According to HSE06 ΔSCF on r2SCAN+rVV10 geometries, a surface Zn atom (bonded to 3 O, and to F of the adsorbate; 1.2 Å below the adsorbate-free surface's top heavy atom) beside reacted MoF6 (turned into F6MoO (with O from the slab, on In and Zn)) on OH-terminated amorphous InGaZnO4 (6.9 OH nm⁻²) (coverage 0.86 per nm²) (remark: its lab check passed, but had no case like this; one small patch, and a learned potential made the glass; the surface is metastable, as it has a lower form; other products may be lower) has a core-level Zn 2p3/2 binding-energy shift (relative to the substrate's own line) of 1.17 eV. According to PBEsol ΔSCF on r2SCAN+rVV10 geometries, a surface Zn atom (bonded to 4 O; 0.8 Å below the surface's top heavy atom; one of 8 alike) of clean (10-10) surface of wurtzite ZnO has a core-level Zn 2p3/2 binding-energy shift (relative to the substrate's own line) of -0.29 eV.